Computed values

CaI2 (calcium iodide) in Pnnm, No. 58, (001) facet, thickness t = 4.5 Å by DFT (r2SCAN) → mean distance to the nearest neighbour 3.036 Å, distance between the film's outermost nuclei 3.110 Å, shortest distance between two atoms 3.036 Å
MgZn7S8 (magnesium zinc sulfide) in P3m1, No. 156 by DFT-PBE → hole mass (harmonic mean over directions) 0.465 m_e, energy of mixing from ZnS and MgS in the P63mc structure 4.748 meV/atom
Ge5Si in Imm2 by DFT (r2SCAN) → calculated smallest direct gap 0.522 eV
AlInCTe(11-20) surface in R3m, No. 160, thickness t = 5.8 Å by PET-MAD-S 1.6 (machine-learned potential) → surface energy 0.86 J/m2
Sn3H (tin hydride), free-standing 2D crystal by DFT-PBE → work function 4.53 eV
TiPS3 in R-3, No. 148, free-standing 2D crystal, 3-layer-thick film by DFT (r2SCAN) (remark: doubtful) → magnetic moment 0.20 μB/atom
TiGeO4 in Cmmm, No. 65 by hybrid DFT (HSE06) → calculated band gap 2.77 eV
NaCl-type NaI(110) surface, thickness t = 9.0 Å by PBE+D3(BJ) → electron affinity 2.38 eV [observed: NaI (Fm-3m): electron affinity = 1.5 eV]